Simulation summary

Rb2CuHgBr5 (space group Cmc2_1); r2SCAN+rVV10; Rb 4p orbital occupancy per atom 6.0; VBM-referenced center of mass of the occupied Rb 4p partial DOS -10.76 eV; Cu 3d orbital occupancy per atom 9.9; VBM-referenced center of mass of the occupied Cu 3d partial DOS -0.72 eV; Hg 5d orbital occupancy per atom 10; VBM-referenced center of mass of the occupied Hg 5d partial DOS -7.07 eV
Y2AgAu6 (space group C2/m); r2SCAN; Y 4d orbital occupancy per atom 2.3; centre of gravity of the occupied Y 4d states with respect to the Fermi energy -3.06 eV; Ag 4d orbital occupancy per atom 9.9; centre of gravity of the occupied Ag 4d states with respect to the Fermi energy -4.39 eV; Au 5d orbital occupancy per atom 9.7; centre of gravity of the occupied Au 5d states with respect to the Fermi energy -4.59 eV
Au2SCl2 (space group P-1); r2SCAN+rVV10; Au 5d orbital occupancy per atom 9.4; VBM-referenced center of mass of the occupied Au 5d partial DOS -4.06 eV; S 3p orbital occupancy per atom 4.4; VBM-referenced center of mass of the occupied S 3p partial DOS -4.67 eV; Cl 3p orbital occupancy per atom 5.4; VBM-referenced center of mass of the occupied Cl 3p partial DOS -3.38 eV
K2Nb3Cl9 (space group C2/m); r2SCAN+rVV10; K 3p orbital occupancy per atom 6.0; VBM-referenced center of mass of the occupied K 3p partial DOS -13.55 eV; Nb 4d orbital occupancy per atom 3.8; VBM-referenced center of mass of the occupied Nb 4d partial DOS -3.10 eV; Cl 3p orbital occupancy per atom 5.4; VBM-referenced center of mass of the occupied Cl 3p partial DOS -4.24 eV
SrIn2F6 (space group C2/c); r2SCAN; In 5s orbital occupancy per atom 0.8; VBM-referenced center of mass of the occupied In 5s partial DOS -3.63 eV; In 5p orbital occupancy per atom 0.8; VBM-referenced center of mass of the occupied In 5p partial DOS -2.99 eV; F 2p orbital occupancy per atom 5.6; VBM-referenced center of mass of the occupied F 2p partial DOS -3.41 eV
C12H28Cl2CuN4O10 (space group P-1); r2SCAN+rVV10; N 2p orbital occupancy per atom 4.1; VBM-referenced center of mass of the occupied N 2p partial DOS -6.14 eV; H 1s orbital occupancy per atom 0.6; VBM-referenced center of mass of the occupied H 1s partial DOS -5.90 eV; Cu 3d orbital occupancy per atom 9.4; VBM-referenced center of mass of the occupied Cu 3d partial DOS -2.59 eV
Sc6CrS8 (space group I4/mmm); r2SCAN; Sc 3d orbital occupancy per atom 1.9; Cr 3d orbital occupancy per atom 4.8; centre of gravity of the occupied Cr 3d states with respect to the Fermi energy -2.70 eV; S 3p orbital occupancy per atom 4.8; centre of gravity of the occupied S 3p states with respect to the Fermi energy -5.06 eV
KLiMnBr4 (space group P2_1/m); r2SCAN+U+rVV10; K 3p orbital occupancy per atom 6.0; VBM-referenced center of mass of the occupied K 3p partial DOS -12.48 eV; Mn 3d orbital occupancy per atom 5.2; VBM-referenced center of mass of the occupied Mn 3d partial DOS -3.07 eV; Br 4p orbital occupancy per atom 5.7; VBM-referenced center of mass of the occupied Br 4p partial DOS -1.67 eV
Bi2FeO(SeO3)2Cl3 (space group P2_1/m); r2SCAN+U+rVV10; Bi 6s orbital occupancy per atom 1.9; VBM-referenced center of mass of the occupied Bi 6s partial DOS -8.63 eV; Bi 6p orbital occupancy per atom 1.3; VBM-referenced center of mass of the occupied Bi 6p partial DOS -3.78 eV; Fe 3d orbital occupancy per atom 5.6; VBM-referenced center of mass of the occupied Fe 3d partial DOS -6.03 eV
Sr2Pt3Sn (space group R-3m); r2SCAN; Pt 5d orbital occupancy per atom 9.2; centre of gravity of the occupied Pt 5d states with respect to the Fermi energy -3.21 eV; Sn 5s orbital occupancy per atom 1.5; centre of gravity of the occupied Sn 5s states with respect to the Fermi energy -8.07 eV; Sn 5p orbital occupancy per atom 3.1; centre of gravity of the occupied Sn 5p states with respect to the Fermi energy -3.50 eV
LaGaSb2 (space group P6/mmm); r2SCAN+rVV10; La 5d orbital occupancy per atom 2.1; centre of gravity of the occupied La 5d states with respect to the Fermi energy -2.49 eV; La 4f orbital occupancy per atom 0.2; centre of gravity of the occupied La 4f states with respect to the Fermi energy -1.37 eV; Ga 4s orbital occupancy per atom 1.1; centre of gravity of the occupied Ga 4s states with respect to the Fermi energy -6.47 eV
C22H30O4S2Si2 (space group P-1); r2SCAN+rVV10; O 2p orbital occupancy per atom 4.8; VBM-referenced center of mass of the occupied O 2p partial DOS -3.27 eV; S 3p orbital occupancy per atom 1.7; VBM-referenced center of mass of the occupied S 3p partial DOS -6.96 eV
(NH4)2Mn3(P2O7)2·2H2O (space group P2_1/c); r2SCAN+U+rVV10; P 3p orbital occupancy per atom 1.1; VBM-referenced center of mass of the occupied P 3p partial DOS -6.51 eV; O 2p orbital occupancy per atom 5.1; VBM-referenced center of mass of the occupied O 2p partial DOS -4.34 eV
CuSnTeO6 (space group C2/c); r2SCAN+U; Te 5s orbital occupancy per atom 0.7; VBM-referenced center of mass of the occupied Te 5s partial DOS -9.65 eV; Te 5p orbital occupancy per atom 1.2; VBM-referenced center of mass of the occupied Te 5p partial DOS -5.42 eV; O 2p orbital occupancy per atom 5.0; VBM-referenced center of mass of the occupied O 2p partial DOS -2.67 eV
CaRh2In9 (space group P6/mmm); r2SCAN; Rh 4d orbital occupancy per atom 8.4; centre of gravity of the occupied Rh 4d states with respect to the Fermi energy -2.88 eV; In 5s orbital occupancy per atom 1.1; centre of gravity of the occupied In 5s states with respect to the Fermi energy -5.85 eV; In 5p orbital occupancy per atom 2.1; centre of gravity of the occupied In 5p states with respect to the Fermi energy -3.50 eV
C14H16N6O4 (space group P2_1); r2SCAN+rVV10; C 2p orbital occupancy per atom 2.7; VBM-referenced center of mass of the occupied C 2p partial DOS -4.90 eV; H 1s orbital occupancy per atom 0.7; VBM-referenced center of mass of the occupied H 1s partial DOS -5.07 eV; O 2p orbital occupancy per atom 4.4; VBM-referenced center of mass of the occupied O 2p partial DOS -3.65 eV
BiMgVO5 (space group P2_1/c); r2SCAN; O 2p orbital occupancy per atom 5.0; VBM-referenced center of mass of the occupied O 2p partial DOS -2.20 eV
B20 cobalt monogermanide (space group P2_13); r2SCAN; Co 3d orbital occupancy per atom 8.0; centre of gravity of the occupied Co 3d states with respect to the Fermi energy -2.05 eV; Ge 4s orbital occupancy per atom 1.4; centre of gravity of the occupied Ge 4s states with respect to the Fermi energy -9.71 eV; Ge 4p orbital occupancy per atom 2.8; centre of gravity of the occupied Ge 4p states with respect to the Fermi energy -5.05 eV
LaNbO3(TeO3) (space group P-1); r2SCAN; Te 5s orbital occupancy per atom 1.4; VBM-referenced center of mass of the occupied Te 5s partial DOS -7.94 eV; Te 5p orbital occupancy per atom 1.9; VBM-referenced center of mass of the occupied Te 5p partial DOS -4.27 eV; O 2p orbital occupancy per atom 4.9; VBM-referenced center of mass of the occupied O 2p partial DOS -2.34 eV
Sc2Au4ZnSn (space group R-3m); r2SCAN; Sn 5s orbital occupancy per atom 1.6; centre of gravity of the occupied Sn 5s states with respect to the Fermi energy -7.86 eV; Sn 5p orbital occupancy per atom 3.3; centre of gravity of the occupied Sn 5p states with respect to the Fermi energy -3.58 eV
CoSnF6·6H2O (space group P-1); r2SCAN+U+rVV10; O 2p orbital occupancy per atom 5.1; VBM-referenced center of mass of the occupied O 2p partial DOS -4.67 eV; H 1s orbital occupancy per atom 0.3; VBM-referenced center of mass of the occupied H 1s partial DOS -7.85 eV; F 2p orbital occupancy per atom 5.6; VBM-referenced center of mass of the occupied F 2p partial DOS -4.38 eV
C14H14Br2NbO4 (space group C2/c); r2SCAN+rVV10; Nb 4d orbital occupancy per atom 3.3; VBM-referenced center of mass of the occupied Nb 4d partial DOS -2.74 eV; H 1s orbital occupancy per atom 0.7; VBM-referenced center of mass of the occupied H 1s partial DOS -6.87 eV; C 2p orbital occupancy per atom 2.7; VBM-referenced center of mass of the occupied C 2p partial DOS -6.14 eV
Ti2ZnN (space group R-3m); r2SCAN; Ti 3d orbital occupancy per atom 2.8; centre of gravity of the occupied Ti 3d states with respect to the Fermi energy -2.43 eV; Zn 3d orbital occupancy per atom 9.9; centre of gravity of the occupied Zn 3d states with respect to the Fermi energy -7.12 eV; N 2p orbital occupancy per atom 4.1; centre of gravity of the occupied N 2p states with respect to the Fermi energy -5.62 eV
Ca2Rh5Ga2Sb (space group P4/mbm); r2SCAN; Rh 4d orbital occupancy per atom 8.6; centre of gravity of the occupied Rh 4d states with respect to the Fermi energy -2.10 eV; Ga 4s orbital occupancy per atom 1.2; centre of gravity of the occupied Ga 4s states with respect to the Fermi energy -7.12 eV; Ga 4p orbital occupancy per atom 2.2; centre of gravity of the occupied Ga 4p states with respect to the Fermi energy -3.10 eV